First-principles data

Task: estimate the LAK with a full core hole on r²SCAN geometries result for an O atom (neighbours Ga at 1.90 Å (which has 4 O), Zn at 1.96 Å (3 O), Zn at 2.08 Å (4 O), In at 2.26 Å (5 O); 2.98 Å from the defect) at an O vacancy (charge +2; the missing O was bonded to 1 In and 2 Zn; nearest metals Zn at 2.2 Å, In at 2.6 Å, Zn at 2.9 Å, Zn at 3.2 Å and In at 3.2 Å) in amorphous indium gallium zinc oxide with an atomic ratio of In:Ga:Zn = 3:1:2 (1 eV broadening, energy scale calibrated to ZnO's measured peak) (remark: not checked against measurements; a learned potential made the glass).
Answer: O K-edge XANES peak height (absolute cross section, peak 1 of 2) 1.16 Mb and σ_abs at O K-edge peak 2 of 2 0.94 Mb

Task: estimate the r²SCAN with half a core hole result for an O atom (of a hydroxyl; neighbours Ga at 2.00 Å (which has 5 O), In at 2.28 Å (5 O); H at 0.982 Å; 0.98 Å from the defect) at interstitial H (charge +1; as a hydroxyl; nearest metals Ga at 2.4 Å, In at 2.6 Å, Ga at 2.8 Å, Ga at 2.9 Å and Zn at 3.0 Å) in non-crystalline InGaZnO4 (1 eV broadening, energy scale calibrated to ZnO's measured peak) (remark: not checked against measurements; a learned potential made the glass; includes a lasting rearrangement of the glass).
Answer: O K-edge XANES peak height (absolute cross section, peak 1 of 2) 0.71 Mb and σ_abs at O K-edge peak 2 of 2 1.65 Mb

Task: estimate the LAK with a full core hole on r²SCAN geometries result for an O atom (neighbours In at 2.03 Å (which has 6 O), In at 2.06 Å (6 O), In at 2.09 Å (6 O)) in amorphous indium gallium zinc oxide with an atomic ratio of In:Ga:Zn = 3:1:1 (defect-free, quenched sample 2, 1 eV broadening, energy scale calibrated to ZnO's measured peak) (remark: not checked against measurements; a learned potential made the glass).
Answer: O K-edge XANES peak height (absolute cross section, peak 1 of 2) 0.70 Mb and σ_abs at O K-edge peak 2 of 2 1.06 Mb

Q: What does LAK with a full core hole on r²SCAN geometries give for an O atom (neighbours Zn at 1.89 Å (which has 4 O), Zn at 2.00 Å (4 O), In at 2.06 Å (6 O), Zn at 2.22 Å (5 O)) in amorphous indium gallium zinc oxide with an atomic ratio of In:Ga:Zn = 2:1:2 (defect-free, quenched sample 4, rearranged to a lower form, 1 eV broadening, energy scale calibrated to ZnO's measured peak) (remark: not checked against measurements; a learned potential made the glass)?
A: The O K-edge XANES peak height (absolute cross section, peak 1 of 2) is 0.89 Mb and the σ_abs at O K-edge peak 2 of 2 is 0.58 Mb.

Task: estimate the r²SCAN with a full core hole result for an O atom (neighbours In at 2.14 Å (which has 5 O), In at 2.18 Å (6 O), In at 2.29 Å (4 O), In at 2.34 Å (6 O); 2.76 Å from the defect) at an O vacancy (charge 0; the missing O was bonded to 3 In; nearest metals In at 1.7 Å, In at 2.0 Å, In at 2.1 Å, In at 3.7 Å and In at 3.7 Å) in amorphous In-Ga oxide (In:Ga = 3:1) (1 eV broadening, energy scale calibrated to ZnO's measured peak) (remark: not checked against measurements; a learned potential made the glass; the structure isn't a minimum in HSE06; it may ionize in a larger cell).
Answer: O K-edge XANES peak height (absolute cross section, peak 1 of 3) 1.12 Mb, σ_abs at O K-edge peak 2 of 3 0.81 Mb and absolute height of the 3rd of 3 oxygen K-edge absorption peaks 0.71 Mb

Q: What does r²SCAN with a full core hole give for an O atom (neighbours Zn at 1.94 Å (which has 4 O), Zn at 1.94 Å (4 O), Zn at 1.94 Å (4 O), Zn at 2.27 Å (5 O)) in amorphous In-Ga-Zn oxide (In:Ga:Zn = 1:1:4) (defect-free, quenched sample 3, 1 eV broadening, energy scale calibrated to ZnO's measured peak) (remark: not checked against measurements; a learned potential made the glass)?
A: The O K-edge XANES peak height (absolute cross section, peak 1 of 2) is 0.78 Mb and the σ_abs at O K-edge peak 2 of 2 is 0.90 Mb.

Q: What does LAK with a full core hole on r²SCAN geometries give for an O atom (neighbours Ga at 1.82 Å (which has 4 O), Ga at 1.84 Å (5 O), Ga at 1.85 Å (4 O)) in non-crystalline Ga2O3 (defect-free, quenched sample 1, 1 eV broadening, energy scale calibrated to ZnO's measured peak) (remark: not checked against measurements; a learned potential made the glass)?
A: The O K-edge XANES peak height (absolute cross section, peak 1 of 2) is 1.26 Mb and the σ_abs at O K-edge peak 2 of 2 is 0.34 Mb.

Task: estimate the LAK with a full core hole on r²SCAN geometries result for an O atom (of a hydroxyl; neighbours Zn at 2.08 Å (which has 4 O), In at 2.17 Å (5 O), In at 2.31 Å (5 O); H at 1.009 Å; 1.01 Å from the defect) at interstitial H (charge +1; as a hydroxyl; nearest metals Zn at 2.4 Å, In at 2.5 Å, In at 2.6 Å, In at 2.7 Å and In at 2.7 Å) in amorphous indium gallium zinc oxide with an atomic ratio of In:Ga:Zn = 4:1:1 (1 eV broadening, energy scale calibrated to ZnO's measured peak) (remark: not checked against measurements; a learned potential made the glass).
Answer: O K-edge XANES peak height (absolute cross section, peak 1 of 3) 0.59 Mb, σ_abs at O K-edge peak 2 of 3 1.48 Mb and absolute height of the 3rd of 3 oxygen K-edge absorption peaks 0.39 Mb

Task: estimate the LAK with a full core hole on r²SCAN geometries result for an O atom (neighbours Zn at 1.93 Å (which has 4 O), Zn at 1.98 Å (4 O), Zn at 2.05 Å (4 O), In at 2.22 Å (6 O); 2.14 Å from the defect) at an O vacancy (charge +2; the missing O was bonded to 3 In and 1 Zn; nearest metals Zn at 1.7 Å, In at 2.6 Å, In at 2.7 Å, In at 2.8 Å and Zn at 3.2 Å) in amorphous In-Zn-O with In:Zn = 1:3 (1 eV broadening, energy scale calibrated to ZnO's measured peak) (remark: not checked against measurements; a learned potential made the glass; includes a lasting rearrangement of the glass).
Answer: O K-edge XANES peak height (absolute cross section, peak 1 of 2) 0.90 Mb and σ_abs at O K-edge peak 2 of 2 0.54 Mb